formula	symmetry	theory	remark	net magnetization [μB/atom]	measured
ZnGa3ON3	No. 1	r²SCAN	-	0.00	-
BaSrSi4	Pnma	r2SCAN+rVV10	-	0.00	-
GaRh12Sb11Se12	No. 143	r2SCAN+rVV10	-	0.00	-
Ti6RhGa	F4132	r²SCAN	-	0.00	-
LiVMoS4	No. 51	r²SCAN	-	0.00	-
CuSc3O6	No. 148	r²SCAN	-	0.00	-
Hf2Ti	P63/mmc	r²SCAN	-	0.00	-
Rb4Sc15S21	No. 8	r²SCAN	-	0.00	-
WZnAl2	No. 139	r²SCAN	-	0.00	-
TlCrS2	R-3m	r2SCAN+rVV10	the magnetic order is undecided	0.75	TlCrS2 (phase not stated): saturation moment per atom 0.497 μB (powder, 3 K)
BaRh2SiAs	No. 63	r²SCAN	-	0.00	-
CaMg2F6	C2/m	r2SCAN0	-	0.00	-